Calculated properties

gas-phase reaction CrBr2 → CrBr + Br by a collision-limit estimate on PBE0-D3(BJ) (remark: not checked against measurements) -> log10 of the upper limit to the high-pressure-limit rate constant (s⁻¹) at 200 °C -17.7, log10 of the upper limit to the high-pressure-limit rate constant (s⁻¹) at 300 °C -11.9, log10 of the upper limit to the high-pressure-limit rate constant (s⁻¹) at 400 °C -7.8
gas-phase reaction SeCl(NHMe) → SeCl + NHMe by a collision-limit estimate on ωB97M-V//PBE0-D3(BJ) (remark: not checked against measurements) -> log10 of the upper limit to the high-pressure-limit rate constant (s⁻¹) at 200 °C -8.7, log10 of the upper limit to the high-pressure-limit rate constant (s⁻¹) at 300 °C -4.0, log10 of the upper limit to the high-pressure-limit rate constant (s⁻¹) at 400 °C -0.8
gas-phase reaction PCl3 → PCl2 + Cl by a collision-limit estimate on r2SCAN-D4//PBE0-D3(BJ) (remark: not checked against measurements) -> log10 of the upper limit to the high-pressure-limit rate constant (s⁻¹) at 200 °C -17.7, log10 of the upper limit to the high-pressure-limit rate constant (s⁻¹) at 300 °C -11.6, log10 of the upper limit to the high-pressure-limit rate constant (s⁻¹) at 400 °C -7.4
gas-phase reaction Ta(NEt)(OiPr)3 → Ta(NEt)(OiPr)2 + OiPr by a collision-limit estimate on ωB97M(2)//PBE0-D3(BJ) (remark: not checked against measurements) -> log10 of the upper limit to the high-pressure-limit rate constant (s⁻¹) at 200 °C -32.8, log10 of the upper limit to the high-pressure-limit rate constant (s⁻¹) at 300 °C -23.3, log10 of the upper limit to the high-pressure-limit rate constant (s⁻¹) at 400 °C -16.7
gas-phase reaction AsEt3 → AsEt2 + Et by a collision-limit estimate on ωB97M-V//PBE0-D3(BJ) (remark: not checked against measurements) -> log10 of the upper limit to the high-pressure-limit rate constant (s⁻¹) at 200 °C -8.4, log10 of the upper limit to the high-pressure-limit rate constant (s⁻¹) at 300 °C -3.4, log10 of the upper limit to the high-pressure-limit rate constant (s⁻¹) at 400 °C 0.1
gas-phase reaction [ZnMe(OAc)]2 → 2 ZnMe(OAc) by a collision-limit estimate on ωB97M(2)//PBE0-D3(BJ) (remark: not checked against measurements) -> log10 of the upper limit to the high-pressure-limit rate constant (s⁻¹) at 200 °C 9.2, log10 of the upper limit to the high-pressure-limit rate constant (s⁻¹) at 300 °C 10.9, log10 of the upper limit to the high-pressure-limit rate constant (s⁻¹) at 400 °C 12.1
gas-phase reaction SbEt2 → SbEt + Et by a collision-limit estimate on r2SCAN-D4//PBE0-D3(BJ) (remark: not checked against measurements) -> log10 of the upper limit to the high-pressure-limit rate constant (s⁻¹) at 200 °C -1.3, log10 of the upper limit to the high-pressure-limit rate constant (s⁻¹) at 300 °C 2.3, log10 of the upper limit to the high-pressure-limit rate constant (s⁻¹) at 400 °C 4.9
the gas-phase reaction TiCl3(NHMe) → TiCl3 + NHMe by a collision-limit estimate on ωB97M(2)//PBE0-D3(BJ) (remark: not checked against measurements) -> log10 of the upper limit to the high-pressure-limit rate constant (s⁻¹) at 200 °C -17.2, log10 of the upper limit to the high-pressure-limit rate constant (s⁻¹) at 300 °C -10.9, log10 of the upper limit to the high-pressure-limit rate constant (s⁻¹) at 400 °C -6.6
gas-phase reaction AlMeCl2(NCMe) → AlMeCl2 + MeCN, NCMe: acetonitrile by a collision-limit estimate on CCSD(T)//PBE0-D3(BJ) (remark: not checked against measurements) -> log10 of the upper limit to the high-pressure-limit rate constant (s⁻¹) at 200 °C 6.3, log10 of the upper limit to the high-pressure-limit rate constant (s⁻¹) at 300 °C 8.2, log10 of the upper limit to the high-pressure-limit rate constant (s⁻¹) at 400 °C 9.5
gas-phase reaction La(EtCp)3 → La(EtCp)2 + EtCp by a collision-limit estimate on PBE0-D3(BJ) (remark: not checked against measurements) -> log10 of the upper limit to the high-pressure-limit rate constant (s⁻¹) at 200 °C -23.4, log10 of the upper limit to the high-pressure-limit rate constant (s⁻¹) at 300 °C -15.6, log10 of the upper limit to the high-pressure-limit rate constant (s⁻¹) at 400 °C -10.1
gas-phase reaction SiF3(OCH2CF3) → SiF3 + OCH2CF3 by a collision-limit estimate on r2SCAN-D4//PBE0-D3(BJ) (remark: not checked against measurements) -> log10 of the upper limit to the high-pressure-limit rate constant (s⁻¹) at 200 °C -34.3, log10 of the upper limit to the high-pressure-limit rate constant (s⁻¹) at 300 °C -24.9, log10 of the upper limit to the high-pressure-limit rate constant (s⁻¹) at 400 °C -18.2
the gas-phase reaction SnCl3Br → SnCl3 + Br by a collision-limit estimate on PBE0-D3(BJ) (remark: not checked against measurements) -> log10 of the upper limit to the high-pressure-limit rate constant (s⁻¹) at 200 °C -15.0, log10 of the upper limit to the high-pressure-limit rate constant (s⁻¹) at 300 °C -9.4, log10 of the upper limit to the high-pressure-limit rate constant (s⁻¹) at 400 °C -5.5
gas-phase reaction SiMe3(OMe) → SiMe3 + OMe by a collision-limit estimate on ωB97M(2)//PBE0-D3(BJ) (remark: not checked against measurements) -> log10 of the upper limit to the high-pressure-limit rate constant (s⁻¹) at 200 °C -35.8, log10 of the upper limit to the high-pressure-limit rate constant (s⁻¹) at 300 °C -26.3, log10 of the upper limit to the high-pressure-limit rate constant (s⁻¹) at 400 °C -19.6
the gas-phase reaction AlMe2(OMe) → AlMe2 + OMe by a collision-limit estimate on ωB97M(2)//PBE0-D3(BJ) (remark: not checked against measurements) -> log10 of the upper limit to the high-pressure-limit rate constant (s⁻¹) at 200 °C -35.9, log10 of the upper limit to the high-pressure-limit rate constant (s⁻¹) at 300 °C -26.5, log10 of the upper limit to the high-pressure-limit rate constant (s⁻¹) at 400 °C -19.8
gas-phase reaction TiCl3(NCO) → TiCl3 + NCO by a collision-limit estimate on ωB97M(2)//PBE0-D3(BJ) (remark: not checked against measurements) -> log10 of the upper limit to the high-pressure-limit rate constant (s⁻¹) at 200 °C -24.9, log10 of the upper limit to the high-pressure-limit rate constant (s⁻¹) at 300 °C -17.3, log10 of the upper limit to the high-pressure-limit rate constant (s⁻¹) at 400 °C -12.0
gas-phase reaction Si(NSi2H6)(OMe)3 → Si(OMe)3 + NSi2H6, NSi2H6: disilylamido by a collision-limit estimate on ωB97M-V//PBE0-D3(BJ) (remark: not checked against measurements) -> log10 of the upper limit to the high-pressure-limit rate constant (s⁻¹) at 200 °C -37.3, log10 of the upper limit to the high-pressure-limit rate constant (s⁻¹) at 300 °C -27.3, log10 of the upper limit to the high-pressure-limit rate constant (s⁻¹) at 400 °C -20.2
gas-phase reaction SiCl2(py) → SiCl2 + pyridine, py: pyridine by a collision-limit estimate on ωB97M(2)//PBE0-D3(BJ) (remark: not checked against measurements) -> log10 of the upper limit to the high-pressure-limit rate constant (s⁻¹) at 200 °C 7.1, log10 of the upper limit to the high-pressure-limit rate constant (s⁻¹) at 300 °C 9.1, log10 of the upper limit to the high-pressure-limit rate constant (s⁻¹) at 400 °C 10.5
the gas-phase reaction LaCp2(vinyl) → LaCp2 + vinyl by a collision-limit estimate on CCSD(T)//PBE0-D3(BJ) (remark: not checked against measurements; a large T1 diagnostic) -> log10 of the upper limit to the high-pressure-limit rate constant (s⁻¹) at 200 °C -18.7, log10 of the upper limit to the high-pressure-limit rate constant (s⁻¹) at 300 °C -12.2, log10 of the upper limit to the high-pressure-limit rate constant (s⁻¹) at 400 °C -7.7
gas-phase reaction AsMe2(OEt) → AsMe2 + OEt by a collision-limit estimate on ωB97M-V//PBE0-D3(BJ) (remark: not checked against measurements) -> log10 of the upper limit to the high-pressure-limit rate constant (s⁻¹) at 200 °C -12.7, log10 of the upper limit to the high-pressure-limit rate constant (s⁻¹) at 300 °C -7.1, log10 of the upper limit to the high-pressure-limit rate constant (s⁻¹) at 400 °C -3.1
gas-phase reaction BMe2(NMe2) → BMe2 + NMe2 by a collision-limit estimate on r2SCAN-D4//PBE0-D3(BJ) (remark: not checked against measurements) -> log10 of the upper limit to the high-pressure-limit rate constant (s⁻¹) at 200 °C -32.3, log10 of the upper limit to the high-pressure-limit rate constant (s⁻¹) at 300 °C -23.2, log10 of the upper limit to the high-pressure-limit rate constant (s⁻¹) at 400 °C -16.7
gas-phase reaction [Hf(SH)4]2 → 2 Hf(SH)4 by a collision-limit estimate on ωB97M(2)//PBE0-D3(BJ) (remark: not checked against measurements) -> log10 of the upper limit to the high-pressure-limit rate constant (s⁻¹) at 200 °C 4.2, log10 of the upper limit to the high-pressure-limit rate constant (s⁻¹) at 300 °C 7.1, log10 of the upper limit to the high-pressure-limit rate constant (s⁻¹) at 400 °C 9.0
gas-phase reaction Ru(EtCp)Me(CO)2 → Ru(EtCp)(CO)2 + Me by a collision-limit estimate on CCSD(T)//PBE0-D3(BJ) (remark: not checked against measurements) -> log10 of the upper limit to the high-pressure-limit rate constant (s⁻¹) at 200 °C -7.7, log10 of the upper limit to the high-pressure-limit rate constant (s⁻¹) at 300 °C -3.1, log10 of the upper limit to the high-pressure-limit rate constant (s⁻¹) at 400 °C 0.1
the gas-phase reaction Fe(C6H6)(cod) → Fe(cod) + C6H6, cod: 1,5-cyclooctadiene by a collision-limit estimate on r2SCAN-D4//PBE0-D3(BJ) (remark: not checked against measurements; a ground state's spin is unsure) -> log10 of the upper limit to the high-pressure-limit rate constant (s⁻¹) at 200 °C -1.6, log10 of the upper limit to the high-pressure-limit rate constant (s⁻¹) at 300 °C 2.2, log10 of the upper limit to the high-pressure-limit rate constant (s⁻¹) at 400 °C 4.9
gas-phase reaction ZnCl(NSi2H6) → ZnCl + NSi2H6, NSi2H6: disilylamido by a collision-limit estimate on ωB97M(2)//PBE0-D3(BJ) (remark: not checked against measurements) -> log10 of the upper limit to the high-pressure-limit rate constant (s⁻¹) at 200 °C -23.9, log10 of the upper limit to the high-pressure-limit rate constant (s⁻¹) at 300 °C -16.5, log10 of the upper limit to the high-pressure-limit rate constant (s⁻¹) at 400 °C -11.2